Calculated properties

| crystal | space group | system | theory | remark | result |
|---|---|---|---|---|---|
| amorphous InGaO_x (In/Ga = 2/1) | - | O atom (bonded to 3 In and 1 Ga at 2.08 to 2.27 Å), pristine, quenched model 6 | r²SCAN with semicore states | such values missed their lab check; a learned potential made the glass | ¹⁷O NMR quadrupolar coupling parameter C_Q 2.19 MHz |
| c-indium(III) oxide | - | substitutional zinc on the indium site neighboring substitutional titanium on the indium site (ZnIn–TiIn), charge +1, spin 1/2, on the In site with 6 O at a mean 2.19 Å and the In site with 6 O at a mean 2.19 Å, about C1 symmetry, nucleus: Ti with 6 O at 1.88 to 2.16 Å, part of the defect, 5.7 Å from the atom with the most spin | PBEsol on HSE06 geometries | not checked against measurements; a lower, rearranged state exists | ⁴⁷Ti quadrupolar coupling constant -23.4 MHz |
| cubic osmium monosilicide | Pm-3m | free-standing (111) slab, 0.76 nm thick,, 9 atomic layers, symmetric Si termination | PBEsol + non-self-consistent spin-orbit coupling on rescaled r²SCAN geometries | - | N(EF) 0.387 states/(eV atom) |
| amorphous GaZnO_x (Ga/Zn = 2/1) | - | H atom (neighbours Ga at 1.55 Å (which has 3 O); nearest O at 2.48 and 2.62 Å) at an O vacancy holding two H (charge 0; as two H on metals; the missing O was bonded to 2 Ga and 1 Zn; nearest metals Ga at 1.7 Å, Ga at 1.9 Å, Zn at 2.0 Å, Zn at 3.0 Å and Ga at 3.1 Å) | LAK on r²SCAN geometries | such values missed their lab check, which had only other elements; a learned potential made the glass | ²H C_Q 0.079 MHz; asymmetry parameter η of the electric field gradient tensor 0.19 |